| Compound | Symmetry | Functional | Remark | Formation energy referenced to the Fm-3m phases of KI and KH [meV per atom] |
|---|---|---|---|---|
| K2HI | P4/mmm | LDA | doubtful: the cell and its end members may not have kept one structure | 138.1 |